Computed values

gaseous RuFCl2, name: dichlorofluororuthenium by ωB97X-D3(BJ) => lowest integrated spin density on a single Cl atom (Hirshfeld partitioning) 0.20, maximum Hirshfeld spin population on a single Cl atom 0.22
gaseous Ta(NEt)Cl3⁺, doublet, cation of: trichloro(ethylimido)tantalum by ωB97X-D3(BJ) => lowest integrated spin density on a single Cl atom (Hirshfeld partitioning) -0.01, maximum Hirshfeld spin population on a single Cl atom 0.05
gaseous Ge(CH2SiMe3)Cl3⁺, doublet, cation of: trichloro(trimethylsilylmethyl)germane by ωB97X-D3(BJ) => lowest integrated spin density on a single Cl atom (Hirshfeld partitioning) 0.00, maximum Hirshfeld spin population on a single Cl atom 0.01
gaseous RuMeCl2⁻, triplet, anion of: dichloro(methyl)ruthenium by ωB97X-D3(BJ) => lowest integrated spin density on a single Cl atom (Hirshfeld partitioning) 0.07, maximum Hirshfeld spin population on a single Cl atom 0.09
gaseous TiEtCl3⁻, doublet, anion of: trichloro(ethyl)titanium by ωB97X-D3(BJ) => lowest integrated spin density on a single Cl atom (Hirshfeld partitioning) 0.02, maximum Hirshfeld spin population on a single Cl atom 0.03
gaseous TaMeCl2⁻, doublet, anion of: dichloro(methyl)tantalum by ωB97X-D3(BJ) (remark: a ground state's spin is unsure) => lowest integrated spin density on a single Cl atom (Hirshfeld partitioning) 0.01, maximum Hirshfeld spin population on a single Cl atom 0.05
gaseous Mo(iPr)Cl5⁻, doublet, anion of: pentachloro(isopropyl)molybdenum by ωB97X-D3(BJ) => lowest integrated spin density on a single Cl atom (Hirshfeld partitioning) 0.00, maximum Hirshfeld spin population on a single Cl atom 0.06
gaseous CHCl3⁺, doublet, cation of: trichloromethane by ωB97X-D3(BJ) => lowest integrated spin density on a single Cl atom (Hirshfeld partitioning) -0.01, maximum Hirshfeld spin population on a single Cl atom 0.49
gaseous Ge(CH2Ph)Cl3⁻, doublet, anion of: (benzyl)trichlorogermane by ωB97X-D3(BJ) => lowest integrated spin density on a single Cl atom (Hirshfeld partitioning) 0.07, maximum Hirshfeld spin population on a single Cl atom 0.20
gaseous Ta(tBu)Cl4⁻, doublet, anion of: (tert-butyl)tetrachlorotantalum by ωB97X-D3(BJ) => lowest integrated spin density on a single Cl atom (Hirshfeld partitioning) 0.00, maximum Hirshfeld spin population on a single Cl atom 0.07
gaseous SiCpCl3⁻, doublet, anion of: trichloro(cyclopentadienyl)silane by ωB97X-D3(BJ) => lowest integrated spin density on a single Cl atom (Hirshfeld partitioning) 0.05, maximum Hirshfeld spin population on a single Cl atom 0.19
gaseous Nb(NtBu)Cl3⁻, doublet, anion of: (tert-butylimido)trichloroniobium by ωB97X-D3(BJ) => lowest integrated spin density on a single Cl atom (Hirshfeld partitioning) 0.03, maximum Hirshfeld spin population on a single Cl atom 0.08
gaseous CoFCl2⁺, quartet, rearranged, cation of: dichlorofluorocobalt by ωB97X-D3(BJ) => lowest integrated spin density on a single Cl atom (Hirshfeld partitioning) 0.03, maximum Hirshfeld spin population on a single Cl atom 0.04
gaseous Ti(vinyl)Cl3⁻, doublet, anion of: trichloro(vinyl)titanium by ωB97X-D3(BJ) => lowest integrated spin density on a single Cl atom (Hirshfeld partitioning) 0.02, maximum Hirshfeld spin population on a single Cl atom 0.03